{"compound": "Sc₂Cu₃Sb₃", "space_group": "Imm2, #44", "method": "r²SCAN", "formation energy from the elements [eV/atom]": -0.57}